- Ce2UO6 in P-3m1: DFT (r2SCAN) ΔH$_{f}$ -3.76 eV/atom
- Br2 Cl1 Rh1 in Fddd: r²SCAN+rVV10 ΔH$_{f}$ -0.69 eV/atom